* Sr₅Al₆ [P6̄m2, hexagonal], v_Sr× (5-fold site), calculated in a cell of 33 atoms: HISS N(E) within ~0.4 eV of EF 0.554 states/eV per atom
* BaCa₃Zn₂N₂Sb₂ [Pm, monoclinic]: DFT (PBEsol) ΔE_mix vs. P21/m Ca₂ZnNSb and P21/m Ba₂ZnNSb 10.11 meV atom⁻¹
* ordered In₀.₂₅Ga₀.₇₅Se [Pm3̄m, cubic]: r2SCAN meta-GGA density 6.084 g/cm³, average nearest-neighbour interatomic distance 2.795 angstrom, unit cell dimension a 5.590 angstrom, mean In–neighbor distance (6 nearest neighbors) 2.795 angstrom, mean Ga–neighbor distance (6 nearest neighbors) 2.795 angstrom
* B₇P₄AsSb₂ [Cm, monoclinic], v_B× (site 5 of 7), vs. pure elements, 28 atoms/cell: HSE06 hybrid DFT (remark: doubtful: it includes the strain energy of another functional's geometry) energy of formation 2.2 eV